Simulation summary

* alpha-Al2O3 (R-3c), La on Al's site next to Zr on Al's site, charge -1, spin 1, about C1 symmetry, nucleus: Al with 6 O at 1.85 to 2.01 Å, 3.47 Å from the atom with the most spin: DD-PBE0 on HSE06 geometries ²⁷Al quadrupolar coupling constant -6.02 MHz, Voronoi spin population of the atom 0.003 electrons